Calculated properties

RhF6(a) → RhF5(a) + F(a) on the Rh(111) surface with a preadsorbed hydrogen density of 9.9 atoms/nm², 1.01 nm² surface supercell by rev-vdW-DF2 → Rh-F distance in the transition state (breaking bond) 2.67 Å, magnitude of the transition state's imaginary frequency (rigid slab) 66 cm-1, net Bader charge on the adsorbate in the transition state -1.45 e, zero-point correction to the forward barrier -0.02 eV
the reaction RhF6* → RhF5* + F* on Si-terminated MnP-type RhSi(011) (axes b < a < c) precovered with 7.6 I per nm², 1.58 nm² cell by rev-vdW-DF2 (remark: the layer rearranges into a higher form than its reference, and a lower one may exist) → Rh-F distance in the transition state (breaking bond) 2.82 Å, magnitude of the transition state's imaginary frequency (rigid slab) 19 cm-1, net Bader charge on the adsorbate in the transition state -2.40 e, zero-point correction to the forward barrier -0.01 eV